First-principles data

r2SCAN run on threefold-coordinated Si with back bonds to one Ge, one O and one Si near the interface of HfO2/SiO2 on Si-strained Si0.75Ge0.25(001), 0.6 Å into the Si0.75Ge0.25 from interface 1, the upper (001) face of Si0.75Ge0.25 against SiO2, total charge 0, reaction: Si-H + H2S → Si-SH + H2 (remark: one path at one site in one model; an end point may not be fully relaxed; the products have a lower arrangement; not checked against measurements) finished: final-state energy EFS measured from the neutral passivated site and gas-phase H2S at infinite separation = 0.28 eV